First-principles data

Q: What does DD-PBE0 give for Al substituting for Hf at the (101) twin boundary in monoclinic HfO2 (charge -1, one solute atom per 0.82 nm²) (remark: not checked against measurements; no finite-size charge correction)?
A: The min E_seg vs. substitutional solute in bulk HfO2 (E_seg < 0: segregation favored) is -0.63 eV.

Q: What does rev-vdW-DF2//r²SCAN+rVV10 give for the removal of one surface atom as H2O(g) on α-quartz SiO2(10-10) with 7.6 vicinal silanols per nm², after adsorbing 1.5 HF per nm² (A = 1.31 nm² per surface cell) (remark: not checked against measurements; an upper bound)?
A: The energy required for removal at the least strongly held site found, any ligands being taken from the surface is 0.56 eV.

Q: What does DFT-HSE06 give for gallium at the silicon position neighboring chlorine at the carbon position in 4H-silicon carbide (4H polytype, charge +1, spin 1/2, on the hexagonal site of C and the hexagonal site of Si, about Cs symmetry, nucleus: Ga with 3 C at 1.93 Å and 1 Cl at 2.36 Å, part of the defect, 3.9 Å from the atom with the most spin)?
A: The C_Q(⁶⁹Ga) is 106 MHz, the asymmetry of the EFG tensor is 0.03 and the Voronoi spin population of the atom is 0.000 electrons.

Q: What does DFT-HSE06 give for extra Li atom at an interstitial site near the amorphous Al2O3/amorphous InGa3Zn2O8 interface (0.6 Å into the amorphous Al2O3 from interface 2, bonded to 1 Al + 5 O at charge +1, Fermi level at the VBM of amorphous InGa3Zn2O8, against bcc Li) (remark: one site in one model; a hybrid's energy for a metal is a doubtful reference; not checked against measurements)?
A: The formation energy, charge state +1 is -4.11 eV.

Task: estimate the rev-vdW-DF2//r²SCAN+rVV10 result for the reaction GeH2C4H9* → GeH3* + CH2C(CH3)2(g) (β-hydride elimination; the group's β H atom goes to the Ge atom that bore the alkyl) at the two atoms of one dimer (Ge-GeH2C4H9 and Ge-H) on otherwise H-covered Si(001)-2×1, with its top layer of Ge (lateral cell size 2.36 nm²) (remark: not checked against measurements).
Answer: energy barrier 3.13 eV and activation barrier for the reverse reaction, starting from the adsorbed products 2.18 eV

Q: What does r²SCAN + one-dimensional multiphonon theory with HSE06 coupling give for the nitrogen self-interstitial neighboring indium at the gallium position in hexagonal gallium(III) nitride (total magnetic moment 1 μB for q = +2 and 2 μB for q = +1) (remark: the pair isn't bound at some charges; one charge would lose its carrier to a band; other routes probably dominate; such values missed their lab check badly, and real capture can be far faster)?
A: The electron capture cross section by direct multiphonon emission at 300 K for the defect in charge state +2 is 8.2e-22 cm².

Task: estimate the binary-encounter-Bethe (BEB) theory on Hartree-Fock orbitals with an ωB97M-V threshold result for gaseous BCl2Br (name: bromodichloroborane) (remark: this method missed its lab check).
Answer: total electron-impact ionization cross section at the peak 11.2 Å²

Task: estimate the DFT-r2SCAN result for mercury at the aluminum position in sapphire (aluminum oxide) (total magnetic moment 2 μB for q = +1 and 1 μB for q = 0) (remark: the carrier changes its orbital on the way; such barriers missed their lab check, and real ones can be far lower).
Answer: hole capture barrier from Marcus theory (initial charge state 0) 0.01 eV

Task: estimate the HSE06 on r²SCAN geometries result for interstitial Be at the perfect screw dislocation in silicon (Fd-3m, #227) (Burgers vector 1/2⟨110⟩, line along ⟨110⟩, core structure: glide set, reconstructed with a double period, one defect per 15.4 Å of line) (remark: not checked against measurements).
Answer: most stable charge state at the dislocation core with the Fermi level at mid-gap 0.00 e, equilibrium charge state q in the bulk for E_F = E_VBM + E_g/2 1 e, (+1/0) transition level above the bulk valence band maximum for the defect at the dislocation core 0.42 eV, charge transition level ε(+2/+1) in the bulk, relative to the VBM 0.42 eV and charge transition level ε(+1/0) in the bulk, relative to the VBM 0.89 eV

Task: estimate the transition-state theory on RPBE//r²SCAN+rVV10 result for the etch step CF3I(g) → CF3 (on 1 O and 1 Ti) + I (on 1 Ti), with the surface's Ti-O parted (CF3I breaking its C-I bond) on bare TiO2 anatase (001) (A = 1.28 nm² per surface cell) (remark: not checked against measurements; the surface is metastable, as it has a lower form).
Answer: log10(rate/s⁻¹) per free site, from the gas at 1 Torr and 250 °C -14.4, log10(rate/s⁻¹) per free site, from the gas at 1 Torr and 600 °C -7.8, common logarithm of the elementary-step rate constant in s⁻¹ at 25 °C, referenced to the adsorbed state -19.1, common logarithm of the elementary-step rate constant in s⁻¹ at 250 °C, referenced to the adsorbed state -5.4 and common logarithm of the elementary-step rate constant in s⁻¹ at 600 °C, referenced to the adsorbed state 1.8

Q: What does LAK on r²SCAN geometries give for a Ga atom (neighbours O at 1.81, 1.82, 1.87 and 1.88 Å; nearest metal Ga at 3.10 Å; 4.89 Å from the defect) at an O vacancy holding one H (charge 0; as H on metal; the missing O was bonded to 2 Ga and 2 Zn; nearest metals Zn at 1.8 Å, Ga at 1.9 Å, Ga at 2.0 Å, Zn at 2.2 Å and Ga at 3.3 Å) in amorphous Ga-Zn oxide (Ga:Zn = 5:1) (remark: a learned potential made the glass; it may ionize in a larger cell; this form is never the stable one in HSE06)?
A: The spin-up minus spin-down s-electron count in the atomic PAW sphere is 0.008 electrons, the on-site p spin magnetisation within the PAW radius is 0.006 electrons and the d-orbital spin population in the atom's PAW sphere is 0.001 electrons.

Task: estimate the BEEF-vdW on rescaled rev-vdW-DF2 geometries result for atomic sulfur adsorbed on the Al–Rh-terminated (110) surface of RhAl (1.3 × 10¹⁴ S atoms/cm², lowest-energy position) (remark: the same calculation in rev-vdW-DF2 missed its lab check on pure metals).
Answer: E_ads(S) vs. H2S(g) − H2(g) (exothermic if < 0) -1.38 eV

Task: estimate the DFT-PBEsol result for diffusion of phosphorus atoms along the Σ9 coincidence-site-lattice symmetric tilt boundary (221)[1-10] in fcc iridium (remark: the same calculation in r2SCAN missed its lab check).
Answer: segregation energy from the energetically most favorable site in bulk iridium (negative if exothermic) -2.01 eV

Task: estimate the LAK on r²SCAN geometries result for a Ga atom (bonded to 5 O at 1.88 to 2.02 Å) in amorphous form of Ga2O3 (defect-free, melt-quenched sample 5) (remark: such values missed their lab check; a learned potential made the glass).
Answer: ⁷¹Ga quadrupole coupling constant (C_Q) 9.9 MHz

Q: What does DFT-r2SCAN give for Ag at the (11-23)[1-100] symmetric tilt grain boundary of hcp Ru (solute concentration at the boundary of 1 atom/0.83 nm²) (remark: not checked against measurements; the host has moments that may be an artifact)?
A: The FS segregation energy with the solute in its most stable site on either fracture surface, substitutional site in bulk Ru as zero (negative = bound) is -2.60 eV.

Task: estimate the DD-PBE0 on HSE06 geometries result for Tc on Sn's site in rutile SnO2 (P42/mnm) (charge 0, spin 3/2, about D2h symmetry, nucleus: Sn with 6 O at 2.06 to 2.07 Å, 3.19 Å from the atom with the most spin, mean of 2 alike).
Answer: Voronoi spin population of the atom 0.011 electrons

Q: What does r²SCAN ΔSCF on r²SCAN+rVV10 geometries give for an O atom (in C5HF6O2; bonded to C, and to 2 Zn of the surface) of reacted hexafluoroacetylacetone (enol) (split into C5HF6O2 (on Zn) and H (on O)) on fluorinated wurtzite-phase ZnO(10-10) carrying 11.9 F/nm² (coverage = 0.75/nm2) (remark: not checked against measurements; the surface is metastable, as it has a lower form; other products may be lower)?
A: The O 1s chemical shift relative to O bonded to C in gas-phase Hhfac is -0.28 eV, the initial-state part of the O 1s shift (relative to O bonded to C in gaseous Hhfac) is 1.10 eV and the ΔBE_fs(O 1s) relative to O bonded to C in gas-phase Hhfac is -1.38 eV.

Task: estimate the r²SCAN ΔSCF on r²SCAN+rVV10 geometries result for a C atom (in C9H21O3Ti; bonded to 3 H and C; one of 6 alike) of reacted Ti(OiPr)4 (split into C9H21O3Ti (on Mo and O) and C3H7O (on Mo)) on O-covered Mo(110) (0.50 ML, threefold sites, 2×1) (coverage = 0.55/nm2) (remark: not checked against measurements; other products may be lower).
Answer: core-level C 1s binding-energy shift (relative to C bonded to 3 H and C in gaseous Ti(OiPr)4, after adding the adsorbate-free surface's work function) -0.41 eV, initial-state part of the C 1s shift (relative to C bonded to 3 H and C in gaseous Ti(OiPr)4, after adding the adsorbate-free surface's work function) 1.03 eV and final-state (screening) part of the C 1s shift (relative to C bonded to 3 H and C in gaseous Ti(OiPr)4, after adding the adsorbate-free surface's work function) -1.44 eV